Computed values

Ba5IrO8 (barium iridium oxide) in No. 2, (001) slab, on: anion | r²SCAN | adsorption energy of H on an anion -1.66 eV
Sr3V5O12 (strontium vanadium oxide) in No. 230, (110) slab | r2SCAN+U | adsorption energy of H on an anion -0.29 eV
ordered inverse spinel Mg2VO4(001) in No. 91, on: anion | r²SCAN | adsorption energy of H on an anion -0.59 eV
Sm2MnRhO6 in P21/c, (010) surface, on: anion | r2SCAN+U | adsorption energy of H on an anion -1.15 eV